First-principles data

[the study of doping limits (r2SCAN+rVV10, against HSE06's band edges)] InGaS₂ (space group C2/c, No. 15): p-type dopability limit above the valence band edge = 0.73 eV
[r2SCAN] Hf₃AlC (space group Pm3̄m, No. 221): bulk elastic modulus = 156 GPa
[r2SCAN] Sr₃V₂O₈ (space group R3̄m, No. 166): energy gain on self-trapping of an excess electron = 0.85 eV, self-trapped electron level depth = 2.04 eV, E_ST (electron localised on a metal or metalloid) = 0.85 eV
[r2SCAN] CeThO₄ (space group Pmmn, No. 59): theoretical bandgap = 2.2 eV
[r2SCAN] NbMoO₄ (space group P1̄, No. 2): magnetic moment = 0.0 μB/atom
[r2SCAN+U] CoVO4 (space group C2/m): modulus of rigidity (G) = 68 GPa, Young's modulus (Y) = 181 GPa
[r2SCAN+rVV10] CdZnPBr (space group Pna2₁, No. 33): magnetic moment = 0.0 μB/atom
[r2SCAN+rVV10] Sc₂₅Te₃₆ (space group C2/m, No. 12): theoretical bandgap = 0.0 eV
[r2SCAN+rVV10] Ta₂FeIrGeSb (space group Pmn2₁, No. 31): theoretical bandgap = 1.0 eV
[RPBE] Fe₃Au₂ (001) (space group I4/mmm, No. 139), slab: large: E_ads(F) from RPBE = 0.72 eV
[r2SCAN] Cd₃SiO₅ (101) (space group P4/nmm, No. 129): valence band maximum below the vacuum level = 6.0 eV
[r2SCAN] Ca₅Mg₄V₆O₂₄ (010) (space group Fddd, No. 70): E_surf = 1.4 J m⁻²
[r2SCANh] SrLa3Al4O12 (space group P4/mmm): ΔE_f = -3.4 eV/atom
[r2SCAN+rVV10] La₄Ga₃Si₃ClF (space group R3m, No. 160): weighted surface energy γ̄ (Wulff shape) = 0.61 J m⁻², surface area fraction of the dominant form on the equilibrium crystal shape = 57 %, flatness of the equilibrium crystal shape = 2.68, elongation of the crystal's equilibrium form = 1, sphericity of the equilibrium crystal shape = 0.76, 5 nm particle formation energy = -1.283 eV/atom
[r2SCAN] Mn₃Ge (space group P4₂/n, No. 86): volume = 15 A^3/atom
[r2SCAN] GaPaSe₄ (space group P4/nbm, No. 125): ΔE_f = -1.1 eV/atom
[a fit to the RPA's screening (on r2SCAN's bands)] W3TeS5 (space group Cm): screening parameter = 1.36 Å⁻¹
[r2SCAN] Co18Au20Ge3 (space group P3) (remark: the magnetic order is undecided): magnetic moment = 0.8 μB/atom
[r2SCAN+rVV10] K19BaO(CN2)8F3 (space group C2), (40-1) surface: valence band maximum below the vacuum level = 3.7 eV
[HSEsol] InAs3O9 (space group P21/c): volume = 16 A^3/atom
[r2SCAN+rVV10] Ba2SrBeO4 (space group C2/c): D_calc = 5.52 g/cm^3, E_compound − E_competing phases = 27 meV per atom, E_coh per atom = 5.65 eV/atom
[r2SCAN] GdLu₇Mo₁₂O₄₈ (space group P1, No. 1) (remark: the magnetic order is undecided): largest local moment = 6.85 μB, magnetization = 0.07 T, ferromagnetic stabilization energy relative to the lowest competing magnetic order = 0.0 meV per magnetic atom
[r2SCAN+rVV10] Hf₅Te₆ (space group P3̄m1, No. 164): ΔE_f = -0.8 eV/atom
[r2SCANh] Cu16Cd7PtSi8Te8S24 (space group Cm): magnetic moment = 0.0 μB/atom